Calculated properties

[r²SCAN with HSE06 band edges] Ga2SiSe (#122), Si vacancy defect (remark: further charges may be stable): PL FWHM (300 K, electron capture, initial charge -1) = 0.26 eV
[DD-RSH-CAM] K2NiF4-type C2S, interstitial H: transition level (+/-) above Ev = 4.64 eV, transition level (+/-) below Ec = 3.28 eV
[r2SCAN] europium borohydride (Eu(BH4)2) (#60), (010)-oriented surface, terminated by 2 H, with Eu beneath: tensile surface stress τ averaged over in-plane directions = -0.3 N/m
[HSE06] CuxAg1−xInTe2 (x = 0.5) (#122), randomly mixed alloy: computed band-gap energy (incl. SOC) = 0.82 eV, computed bandgap bowing coefficient b = 0.05 eV